Within DFT-PBE, CdZnS2 (space group Ima2) is found to have a density of 4.362 g/cm³, a mean distance to the nearest neighbour of 2.412 Å, a lattice constant a of 8.043 Å, a lattice constant b of 8.072 Å and a lattice constant c of 11.35 Å.

Cd2MnZnO4 (space group Cm) was studied in DFT-PBE, where its density equals 5.728 g/cm³, its mean distance to the nearest neighbour equals 2.058 Å, its lattice constant a equals 11.65 Å, its lattice constant b equals 3.443 Å, its lattice constant c equals 5.998 Å and its β of the conventional cell equals 99.54 °.

CaSrSn2Se6 (space group Imm2) was studied in DFT (r2SCAN), where its density equals 4.978 g/cm³, its mean distance to the nearest neighbour equals 2.770 Å, its lattice constant a equals 7.331 Å, its lattice constant b equals 10.49 Å, its lattice constant c equals 7.277 Å and its mean distance from the Ca site to its 5 nearest neighbours equals 2.992 Å.

Pb5SSe4 (space group Immm) was studied in DFT (r2SCAN), where its density equals 7.950 g/cm³, its mean distance to the nearest neighbour equals 3.050 Å, its lattice constant a equals 4.338 Å, its lattice constant b equals 6.142 Å, its lattice constant c equals 21.70 Å and its mean distance from the Pb site to its 6 nearest neighbours equals 3.069 Å.

Within DFT-PBEsol, Cd2ReC2 (space group Imm2) is found to have a density of 7.918 g/cm³, a mean distance to the nearest neighbour of 2.136 Å, a lattice constant a of 2.911 Å, a lattice constant b of 8.533 Å, a lattice constant c of 7.345 Å and a mean distance from the Re site to its 4 nearest neighbours of 2.035 Å.

Within DFT-PBEsol, Cs2RuCl6 (space group Fm-3m) (ε_[001] = +0.75%, uniaxial) is found to have a density of 3.739 g/cm³, a mean distance to the nearest neighbour of 2.599 Å, a shortest distance from Cs to its first shell of neighbours of 3.565 Å, a longest distance from Cs to its first shell of neighbours of 3.581 Å and a mean transverse strain of -0.240 %.

SnGe (space group P6_3mc) was studied in DFT-PBEsol, where its density equals 5.585 g/cm³, its mean distance to the nearest neighbour equals 2.640 Å, its lattice constant a equals 4.306 Å, its lattice constant c equals 7.084 Å and its shortest distance from Sn to another atom equals 2.640 Å.

NaBiO2 (space group P4mm) was studied in DFT-PBEsol, where its density equals 7.160 g/cm³, its mean distance to the nearest neighbour equals 2.237 Å, its lattice constant a equals 4.108 Å, its lattice constant c equals 3.627 Å and its mean distance from the Na site to its 4 nearest neighbours equals 2.275 Å.

Within DFT-PBEsol, In2PAs (space group F-43m) (-0.8% biaxial strain in the (001) plane) is found to have a density of 5.270 g/cm³, a mean distance to the nearest neighbour of 2.564 Å, a shortest distance from As to its first shell of neighbours of 2.590 Å, a longest distance from As to its first shell of neighbours of 2.611 Å and a strain normal to the (001) plane of 0.889 %.

Within PBE+D3(BJ), BiGaSe2Te (space group R3m) is found to have a density of 7.049 g/cm³, a mean distance to the nearest neighbour of 2.797 Å, a lattice constant a of 4.045 Å, a lattice constant c of 28.14 Å and a mean distance from the Bi site to its 6 nearest neighbours of 2.947 Å.

Within DFT-PBEsol, LaNaOS (space group P4/nmm) is found to have a density of 4.502 g/cm³, a mean distance to the nearest neighbour of 2.545 Å, a lattice constant a of 4.073 Å, a lattice constant c of 9.336 Å and a mean distance from the Na site to its 8 nearest neighbours of 2.804 Å.

Within DFT-PBEsol, ScWC2 (space group P6_3/mmc) is found to have a density of 9.632 g/cm³, a mean distance to the nearest neighbour of 2.193 Å, a lattice constant a of 3.096 Å, a lattice constant c of 10.50 Å and a mean distance from the W site to its 6 nearest neighbours of 2.166 Å.

SnSiO4 (space group F-43m) was studied in DFT-PBE, where its density equals 2.559 g/cm³, its mean distance to the nearest neighbour equals 1.671 Å, its lattice constant a equals 8.179 Å and its mean distance from the Sn site to its 4 nearest neighbours equals 1.920 Å.

GaAl6BSb8 (space group P-42m) was studied in DFT-PBE, where its density equals 4.419 g/cm³, its mean distance to the nearest neighbour equals 2.582 Å, its lattice constant a equals 6.115 Å, its lattice constant c equals 12.23 Å and its mean distance from the Sb site to its first shell of neighbours equals 2.620 Å.

layered hexagonal AlN (space group P6_3/mmc) was studied in DFT-PBEsol, where its density equals 3.483 g/cm³, its mean distance to the nearest neighbour equals 1.906 Å, its lattice constant a equals 3.302 Å, its lattice constant c equals 4.140 Å and its shortest distance from Al to another atom equals 1.906 Å. Measurements on AlN (wurtzite, P63mc) find a density of 3.3 g/cm³ (298 K).

Within DFT-PBE, HgCd2SeTe2 (space group I-4m2) is found to have a density of 6.143 g/cm³, a mean distance to the nearest neighbour of 2.790 Å, a lattice constant a of 4.601 Å, a lattice constant c of 19.40 Å and a mean distance from the Cd site to its 4 nearest neighbours of 2.788 Å.

Within DFT-PBEsol, GaAlBi2 (space group P3m1) is found to have a density of 6.715 g/cm³, a mean distance to the nearest neighbour of 2.741 Å, a lattice constant a of 4.469 Å, a lattice constant c of 7.357 Å and a mean distance from the Bi site to its 4 nearest neighbours of 2.744 Å.

HfTaN2 (space group Pmmn) was studied in DFT-PBE, where its density equals 14.39 g/cm³, its mean distance to the nearest neighbour equals 2.228 Å, its lattice constant a equals 3.051 Å, its lattice constant b equals 5.526 Å, its lattice constant c equals 5.303 Å and its mean distance from the Ta site to its 6 nearest neighbours equals 2.220 Å.

Within PBE+D3(BJ), In2Sb2SeTe5 (space group Cm) is found to have a density of 6.606 g/cm³, a mean distance to the nearest neighbour of 2.913 Å, a lattice constant a of 19.61 Å, a lattice constant b of 4.205 Å, a lattice constant c of 7.308 Å and a β of the conventional cell of 96.85 °.

HfTi3O8 (space group P2/c) (ordered P2/c structure with 50% unlike-atom pairs) was studied in DFT-PBEsol, where its density equals 5.201 g/cm³, its mean distance to the nearest neighbour equals 1.938 Å, its lattice constant a equals 5.402 Å, its lattice constant b equals 10.82 Å, its lattice constant c equals 5.613 Å and its β of the conventional cell equals 118.9 °.

Within DFT (r2SCAN), ZrHf3O8 (space group Immm) is found to have a density of 8.343 g/cm³, a mean distance to the nearest neighbour of 2.081 Å, a lattice constant a of 6.440 Å, a lattice constant b of 6.826 Å, a lattice constant c of 6.834 Å and a mean distance from the Hf site to its 6 nearest neighbours of 2.082 Å.

Within DFT-PBEsol, W2GeSi (space group P-6m2) is found to have a density of 12.85 g/cm³, a mean distance to the nearest neighbour of 2.516 Å, a lattice constant a of 3.138 Å, a lattice constant c of 7.095 Å and a mean distance from the Ge site to its 6 nearest neighbours of 2.577 Å.

LiPS2 (space group P-3m1) was studied in DFT-PBEsol, where its density equals 2.646 g/cm³, its mean distance to the nearest neighbour equals 2.487 Å, its lattice constant a equals 3.491 Å, its lattice constant c equals 6.067 Å and its mean distance from the P site to its 6 nearest neighbours equals 2.450 Å.

Ag (space group Fm-3m) was studied in DFT (r2SCAN), where its density equals 10.35 g/cm³, its mean distance to the nearest neighbour equals 2.903 Å, its lattice constant a equals 4.106 Å and its mean distance from the Ag site to its 12 nearest neighbours equals 2.903 Å. Experiment gives it a density of 10.5 g/cm³ (pure) and a = 4.08 Å (cubic, 300 K).